clean Ru(0001) surface after uptake of 1.3 N atoms/nm², removal of one surface atom as Ru(g), cell area 0.76 nm²
functional: r2SCAN+rVV10
remark: not checked against measurements; an upper bound
minimum removal energy over the sites sampled, any ligands coming from the surface: 8.85 eV

H-terminated Si(100)-(2×1), one H per dimer atom, with 2.5 HCl per nm² adsorbed, removal of one surface atom as SiCl2(g), cell area 1.18 nm²
functional: r2SCAN+rVV10
remark: not checked against measurements; a rebuilt layer, which a real surface needn't reach; an upper bound
minimum removal energy over the sites sampled, any ligands coming from the surface: 2.09 eV

Cu (100) surface, no adsorbates, removal of one surface atom as Cu(g), cell area 1.01 nm²
functional: r2SCAN+rVV10
remark: not checked against measurements; an upper bound
minimum removal energy over the sites sampled, any ligands coming from the surface: 4.73 eV

Si0.5Ge0.5(100)-(2×1), with one H on each dimer atom, after adsorbing 4.9 HCl per nm², removal of one surface atom as SiCl4(g), 1.23 nm² cell
functional: RPBE//r2SCAN+rVV10
remark: not checked against measurements; a rebuilt layer, which a real surface needn't reach; an upper bound; one random arrangement of the alloy
minimum removal energy over the sites sampled, any ligands coming from the surface: 0.08 eV

clean Al(110) surface after uptake of 2.2 O atoms/nm², removal of one surface atom as Al(g), cell area 0.90 nm²
functional: rev-vdW-DF2//r2SCAN+rVV10
remark: not checked against measurements; an upper bound
minimum removal energy over the sites sampled, any ligands coming from the surface: 3.58 eV

initially bare HfO<sub>2</sub>(-111) (monoclinic phase) + 5.3 HF/nm² adsorbed, removal of one surface atom as HfF4(g), cell area 1.31 nm²
functional: RPBE//r2SCAN+rVV10
remark: not checked against measurements; a rebuilt layer, which a real surface needn't reach; an upper bound
minimum removal energy over the sites sampled, any ligands coming from the surface: 3.92 eV

initially bare wurtzite-structure ZnO(10-10) in which each of 4.5 O per nm² has been replaced by 2 Cl, removal of one surface atom as ZnCl2(g), cell area 1.34 nm²
functional: r2SCAN+rVV10
remark: not checked against measurements; a rebuilt layer, which a real surface needn't reach; an upper bound
minimum removal energy over the sites sampled, any ligands coming from the surface: 2.61 eV